Computed values

Compound, Case, Theory, Remark, O K-edge absorption cross section at the 1st of 4 peaks [Mb], Maximum cross-section σ_max of O K-edge absorption peak 2 of 4 [Mb], "σ_peak (O K-edge XAS, peak 3 of 4) [Mb]", "O K-edge NEXAFS peak height (absolute cross section, 4th of 4 peaks) [Mb]"
InGaZnO4 (amorphous), "O atom (neighbours Ga at 1.86 Å (which has 5 O), In at 2.02 Å (6 O), In at 2.11 Å (6 O)), pristine structure from quench run 6, 1 eV line broadening, absolute energy scale set by the measured peak of ZnO", r2SCAN with a full core hole, not checked against measurements; a learned potential made the glass, 0.60, 0.97, 0.91, 0.37